| crystal | symmetry | case | theory | remark | calculated max. energy gap near EF [eV] |
|---|---|---|---|---|---|
| VZn2AsO7 | No. 8 | Br_O (site 3 of 5), 1 of 21 replaced | hybrid DFT (HSE06) | doubtful | 2.783 |